DFT results

With binary-encounter-Bethe (BEB) theory on Hartree-Fock orbitals with an ωB97M-V threshold, we obtain for gaseous Ge(dmamp)2 (name: bis(1-dimethylamino-2-methyl-2-propoxo)germanium) (remark: not checked against measurements) a total electron-impact ionization cross section at 50 eV of 38.6 Å², a total electron-impact ionization cross section at 70 eV of 41.5 Å², a total electron-impact ionization cross section at 100 eV of 40.8 Å², a total electron-impact ionization cross section at 200 eV of 32.7 Å², a total electron-impact ionization cross section at 500 eV of 19.3 Å² and a total electron-impact ionization cross section at 1000 eV of 11.7 Å². Calculations on gaseous LuI (name: lutetium monoiodide) with binary-encounter-Bethe (BEB) theory on Hartree-Fock orbitals with an ωB97M-V threshold (remark: not checked against measurements; Hartree-Fock's electronic state may differ from DFT's) yield a total electron-impact ionization cross section at 50 eV of 10.7 Å², a total electron-impact ionization cross section at 70 eV of 10.4 Å², a total electron-impact ionization cross section at 100 eV of 9.49 Å², a total electron-impact ionization cross section at 200 eV of 7.12 Å², a total electron-impact ionization cross section at 500 eV of 4.25 Å² and a total electron-impact ionization cross section at 1000 eV of 2.70 Å². With binary-encounter-Bethe (BEB) theory on Hartree-Fock orbitals with an ωB97M-V threshold, we obtain for gaseous InMe(NH2) (name: amido(methyl)indium) (remark: not checked against measurements) a total electron-impact ionization cross section at 50 eV of 9.48 Å², a total electron-impact ionization cross section at 70 eV of 9.99 Å², a total electron-impact ionization cross section at 100 eV of 9.74 Å², a total electron-impact ionization cross section at 200 eV of 7.87 Å², a total electron-impact ionization cross section at 500 eV of 4.77 Å² and a total electron-impact ionization cross section at 1000 eV of 2.94 Å². Calculations on gaseous MoCl(PMe3)2 (name: chlorobis(trimethylphosphine)molybdenum) with binary-encounter-Bethe (BEB) theory on Hartree-Fock orbitals with an ωB97M-V threshold (remark: not checked against measurements; Hartree-Fock's electronic state may differ from DFT's) yield a total electron-impact ionization cross section at 50 eV of 32.5 Å², a total electron-impact ionization cross section at 70 eV of 33.8 Å², a total electron-impact ionization cross section at 100 eV of 32.4 Å², a total electron-impact ionization cross section at 200 eV of 25.1 Å², a total electron-impact ionization cross section at 500 eV of 14.4 Å² and a total electron-impact ionization cross section at 1000 eV of 8.69 Å². Calculations on gaseous AlH(NMe3) (name: hydrido(trimethylamine)aluminium) with binary-encounter-Bethe (BEB) theory on Hartree-Fock orbitals with an ωB97M-V threshold (remark: not checked against measurements) yield a total electron-impact ionization cross section at 50 eV of 14.5 Å², a total electron-impact ionization cross section at 70 eV of 14.8 Å², a total electron-impact ionization cross section at 100 eV of 14.0 Å², a total electron-impact ionization cross section at 200 eV of 10.7 Å², a total electron-impact ionization cross section at 500 eV of 6.09 Å² and a total electron-impact ionization cross section at 1000 eV of 3.65 Å². With binary-encounter-Bethe (BEB) theory on Hartree-Fock orbitals with an ωB97M-V threshold, we obtain for gaseous Mg(iPr-amd) (name: (N,N'-diisopropylacetamidinato)magnesium) (remark: not checked against measurements) a total electron-impact ionization cross section at 50 eV of 25.8 Å², a total electron-impact ionization cross section at 70 eV of 27.1 Å², a total electron-impact ionization cross section at 100 eV of 26.2 Å², a total electron-impact ionization cross section at 200 eV of 20.6 Å², a total electron-impact ionization cross section at 500 eV of 12.0 Å² and a total electron-impact ionization cross section at 1000 eV of 7.25 Å². Calculations on gaseous Zr(NEt2) (name: (diethylamido)zirconium) with binary-encounter-Bethe (BEB) theory on Hartree-Fock orbitals with an ωB97M-V threshold (remark: not checked against measurements; Hartree-Fock's electronic state may differ from DFT's; a ground state's spin is unsure) yield a total electron-impact ionization cross section at 50 eV of 18.3 Å², a total electron-impact ionization cross section at 70 eV of 18.8 Å², a total electron-impact ionization cross section at 100 eV of 17.9 Å², a total electron-impact ionization cross section at 200 eV of 13.8 Å², a total electron-impact ionization cross section at 500 eV of 8.00 Å² and a total electron-impact ionization cross section at 1000 eV of 4.82 Å². Calculations on gaseous In(PH3) (name: (phosphine)indium) with binary-encounter-Bethe (BEB) theory on Hartree-Fock orbitals with an ωB97M-V threshold (remark: not checked against measurements) yield a total electron-impact ionization cross section at 50 eV of 10.5 Å², a total electron-impact ionization cross section at 70 eV of 10.3 Å², a total electron-impact ionization cross section at 100 eV of 9.47 Å², a total electron-impact ionization cross section at 200 eV of 7.13 Å², a total electron-impact ionization cross section at 500 eV of 4.13 Å² and a total electron-impact ionization cross section at 1000 eV of 2.51 Å². With binary-encounter-Bethe (BEB) theory on Hartree-Fock orbitals with an ωB97M-V threshold, we obtain for gaseous Sb(OMe) (name: methoxoantimony) (remark: not checked against measurements) a total electron-impact ionization cross section at 50 eV of 8.58 Å², a total electron-impact ionization cross section at 70 eV of 8.83 Å², a total electron-impact ionization cross section at 100 eV of 8.42 Å², a total electron-impact ionization cross section at 200 eV of 6.53 Å², a total electron-impact ionization cross section at 500 eV of 3.77 Å² and a total electron-impact ionization cross section at 1000 eV of 2.27 Å². With binary-encounter-Bethe (BEB) theory on Hartree-Fock orbitals with an ωB97M-V threshold, we obtain for gaseous Te(vinyl)2 (name: divinyltellurium) (remark: not checked against measurements) a total electron-impact ionization cross section at 50 eV of 14.5 Å², a total electron-impact ionization cross section at 70 eV of 14.8 Å², a total electron-impact ionization cross section at 100 eV of 13.9 Å², a total electron-impact ionization cross section at 200 eV of 10.6 Å², a total electron-impact ionization cross section at 500 eV of 6.03 Å² and a total electron-impact ionization cross section at 1000 eV of 3.61 Å². With binary-encounter-Bethe (BEB) theory on Hartree-Fock orbitals with an ωB97M-V threshold, we obtain for gaseous Ru(N2) (name: (dinitrogen)ruthenium) (remark: not checked against measurements; Hartree-Fock's electronic state may differ from DFT's) a total electron-impact ionization cross section at 50 eV of 9.82 Å², a total electron-impact ionization cross section at 70 eV of 10.3 Å², a total electron-impact ionization cross section at 100 eV of 10.0 Å², a total electron-impact ionization cross section at 200 eV of 8.17 Å², a total electron-impact ionization cross section at 500 eV of 4.93 Å² and a total electron-impact ionization cross section at 1000 eV of 3.02 Å². With binary-encounter-Bethe (BEB) theory on Hartree-Fock orbitals with an ωB97M-V threshold, we obtain for gaseous GeH2(NHMe2) (name: (dimethylamine)dihydridogermanium) (remark: not checked against measurements) a total electron-impact ionization cross section at 50 eV of 12.5 Å², a total electron-impact ionization cross section at 70 eV of 12.8 Å², a total electron-impact ionization cross section at 100 eV of 12.1 Å², a total electron-impact ionization cross section at 200 eV of 9.24 Å², a total electron-impact ionization cross section at 500 eV of 5.27 Å² and a total electron-impact ionization cross section at 1000 eV of 3.16 Å². Calculations on gaseous Ru(CO)3(NH3) (name: amminetricarbonylruthenium) with binary-encounter-Bethe (BEB) theory on Hartree-Fock orbitals with an ωB97M-V threshold (remark: not checked against measurements; Hartree-Fock's electronic state may differ from DFT's) yield a total electron-impact ionization cross section at 50 eV of 15.6 Å², a total electron-impact ionization cross section at 70 eV of 17.0 Å², a total electron-impact ionization cross section at 100 eV of 17.1 Å², a total electron-impact ionization cross section at 200 eV of 14.3 Å², a total electron-impact ionization cross section at 500 eV of 8.80 Å² and a total electron-impact ionization cross section at 1000 eV of 5.44 Å². With binary-encounter-Bethe (BEB) theory on Hartree-Fock orbitals with an ωB97M-V threshold, we obtain for gaseous Cu(PF3) (name: (trifluorophosphine)copper) (remark: not checked against measurements; Hartree-Fock's electronic state may differ from DFT's) a total electron-impact ionization cross section at 50 eV of 7.02 Å², a total electron-impact ionization cross section at 70 eV of 7.88 Å², a total electron-impact ionization cross section at 100 eV of 8.24 Å², a total electron-impact ionization cross section at 200 eV of 7.58 Å², a total electron-impact ionization cross section at 500 eV of 5.22 Å² and a total electron-impact ionization cross section at 1000 eV of 3.42 Å². With binary-encounter-Bethe (BEB) theory on Hartree-Fock orbitals with an ωB97M-V threshold, we obtain for gaseous GaH2 (name: gallium dihydride) (remark: not checked against measurements) a total electron-impact ionization cross section at 50 eV of 4.34 Å², a total electron-impact ionization cross section at 70 eV of 4.36 Å², a total electron-impact ionization cross section at 100 eV of 4.10 Å², a total electron-impact ionization cross section at 200 eV of 3.22 Å², a total electron-impact ionization cross section at 500 eV of 2.01 Å² and a total electron-impact ionization cross section at 1000 eV of 1.29 Å². Calculations on gaseous IrCp(CO)(N2) (name: carbonyl(cyclopentadienyl)(dinitrogen)iridium) with binary-encounter-Bethe (BEB) theory on Hartree-Fock orbitals with an ωB97M-V threshold (remark: not checked against measurements; Hartree-Fock's electronic state may differ from DFT's) yield a total electron-impact ionization cross section at 50 eV of 19.8 Å², a total electron-impact ionization cross section at 70 eV of 21.3 Å², a total electron-impact ionization cross section at 100 eV of 21.1 Å², a total electron-impact ionization cross section at 200 eV of 17.2 Å², a total electron-impact ionization cross section at 500 eV of 10.4 Å² and a total electron-impact ionization cross section at 1000 eV of 6.35 Å². With binary-encounter-Bethe (BEB) theory on Hartree-Fock orbitals with an ωB97M-V threshold, we obtain for gaseous TaHCl (name: chlorohydridotantalum) (remark: not checked against measurements; Hartree-Fock's electronic state may differ from DFT's; a ground state's spin is unsure) a total electron-impact ionization cross section at 50 eV of 9.01 Å², a total electron-impact ionization cross section at 70 eV of 9.13 Å², a total electron-impact ionization cross section at 100 eV of 8.60 Å², a total electron-impact ionization cross section at 200 eV of 6.56 Å², a total electron-impact ionization cross section at 500 eV of 3.75 Å² and a total electron-impact ionization cross section at 1000 eV of 2.25 Å². Calculations on gaseous Mo(PF3) (name: (trifluorophosphine)molybdenum) with binary-encounter-Bethe (BEB) theory on Hartree-Fock orbitals with an ωB97M-V threshold (remark: not checked against measurements; Hartree-Fock's electronic state may differ from DFT's; a ground state's spin is unsure) yield a total electron-impact ionization cross section at 50 eV of 10.2 Å², a total electron-impact ionization cross section at 70 eV of 11.0 Å², a total electron-impact ionization cross section at 100 eV of 11.1 Å², a total electron-impact ionization cross section at 200 eV of 9.38 Å², a total electron-impact ionization cross section at 500 eV of 5.85 Å² and a total electron-impact ionization cross section at 1000 eV of 3.64 Å². With binary-encounter-Bethe (BEB) theory on Hartree-Fock orbitals with an ωB97M-V threshold, we obtain for gaseous Co(MeCp)(CO) (name: carbonyl(methylcyclopentadienyl)cobalt) (remark: not checked against measurements; Hartree-Fock's electronic state may differ from DFT's) a total electron-impact ionization cross section at 50 eV of 16.2 Å², a total electron-impact ionization cross section at 70 eV of 17.6 Å², a total electron-impact ionization cross section at 100 eV of 17.7 Å², a total electron-impact ionization cross section at 200 eV of 14.8 Å², a total electron-impact ionization cross section at 500 eV of 9.13 Å² and a total electron-impact ionization cross section at 1000 eV of 5.67 Å². Calculations on gaseous Si(OEt) (name: ethoxosilicon) with binary-encounter-Bethe (BEB) theory on Hartree-Fock orbitals with an ωB97M-V threshold (remark: not checked against measurements) yield a total electron-impact ionization cross section at 50 eV of 10.0 Å², a total electron-impact ionization cross section at 70 eV of 10.4 Å², a total electron-impact ionization cross section at 100 eV of 10.0 Å², a total electron-impact ionization cross section at 200 eV of 7.82 Å², a total electron-impact ionization cross section at 500 eV of 4.55 Å² and a total electron-impact ionization cross section at 1000 eV of 2.75 Å². Calculations on gaseous MnMe(CO)2 (name: dicarbonyl(methyl)manganese) with binary-encounter-Bethe (BEB) theory on Hartree-Fock orbitals with an ωB97M-V threshold (remark: not checked against measurements; Hartree-Fock's electronic state may differ from DFT's) yield a total electron-impact ionization cross section at 50 eV of 10.3 Å², a total electron-impact ionization cross section at 70 eV of 11.2 Å², a total electron-impact ionization cross section at 100 eV of 11.3 Å², a total electron-impact ionization cross section at 200 eV of 9.61 Å², a total electron-impact ionization cross section at 500 eV of 6.01 Å² and a total electron-impact ionization cross section at 1000 eV of 3.76 Å². With binary-encounter-Bethe (BEB) theory on Hartree-Fock orbitals with an ωB97M-V threshold, we obtain for gaseous W(NtBu)2(NMe2)2 (name: bis(tert-butylimido)bis(dimethylamido)tungsten (BTBMW)) (remark: not checked against measurements; Hartree-Fock's electronic state may differ from DFT's) a total electron-impact ionization cross section at 50 eV of 41.8 Å², a total electron-impact ionization cross section at 70 eV of 44.7 Å², a total electron-impact ionization cross section at 100 eV of 43.8 Å², a total electron-impact ionization cross section at 200 eV of 35.0 Å², a total electron-impact ionization cross section at 500 eV of 20.6 Å² and a total electron-impact ionization cross section at 1000 eV of 12.5 Å². With binary-encounter-Bethe (BEB) theory on Hartree-Fock orbitals with an ωB97M-V threshold, we obtain for gaseous Cu(acac)(NCMe) (name: (acetonitrile)(acetylacetonato)copper) (remark: not checked against measurements; its ionization threshold is unsure; Hartree-Fock's electronic state may differ from DFT's) a total electron-impact ionization cross section at 50 eV of 20.7 Å², a total electron-impact ionization cross section at 70 eV of 22.8 Å², a total electron-impact ionization cross section at 100 eV of 23.1 Å², a total electron-impact ionization cross section at 200 eV of 19.7 Å², a total electron-impact ionization cross section at 500 eV of 12.5 Å² and a total electron-impact ionization cross section at 1000 eV of 7.84 Å². Calculations on gaseous Nb(NtBu) (name: (tert-butylimido)niobium) with binary-encounter-Bethe (BEB) theory on Hartree-Fock orbitals with an ωB97M-V threshold (remark: not checked against measurements; Hartree-Fock's electronic state may differ from DFT's) yield a total electron-impact ionization cross section at 50 eV of 18.5 Å², a total electron-impact ionization cross section at 70 eV of 19.1 Å², a total electron-impact ionization cross section at 100 eV of 18.3 Å², a total electron-impact ionization cross section at 200 eV of 14.3 Å², a total electron-impact ionization cross section at 500 eV of 8.31 Å² and a total electron-impact ionization cross section at 1000 eV of 5.02 Å².